Calculated properties

When the etch step (*Si)GeCl3 + HF(g) + H2O(g) → *SiH + GeCl3F(g) + H2O(g) (HF breaking the last Ge-Si back bond, with H2O as the proton's relay) on Si(111), with one H on each top Si atom (1.15 nm² cell) is calculated with r2SCAN+rVV10 (remark: its k-points omit Γ, so the gap may be too wide), the E_HOMO (slab, before reaction, vs. vacuum) is -5.73 eV, the LUMO level of the slab before the etch step (E_vac = 0) is -4.30 eV and the highest occupied energy level of the slab relative to vacuum after the reaction step and removal of any gaseous product is -5.05 eV.